LAK predicts that HfV₂Al₂In₂ (Imm2) (remark: doubtful: it includes the strain energy of another functional's geometry) has an energy of mixing ΔE_mix (reference states: HfV₂In₄ and HfV₂Al₄, both in space group I4/mmm) of 52.46 meV atom⁻¹.